r²SCAN gives a C vacancy (V(C)) in 3C-silicon carbide (F-43m, cubic) (in its lowest form at each charge) (remark: not checked against measurements) a charge-state transition level (+1/0) referenced to the VBM of 1.50 eV, a linear pressure coefficient of ε(+1/0) − E_VBM of -5 meV/GPa and a pressure coefficient of the depth of the (+1/0) charge transition level below the conduction band edge of 3 meV/GPa.
DD-RSH-CAM predicts that a Na-for-Hf substitution (Na(Hf)) in hafnium oxide (P42/nmc, tetragonal) has a charge-state transition level (-1/-3) referenced to the VBM of 2.28 eV and a charge-state transition level (-1/-3) under the CBM of 5.04 eV.